First-principles data

Crystal  Symmetry  Method  Electron effective mass [m_e]
MgS  P6₃mc, hexagonal  r²SCAN  0.28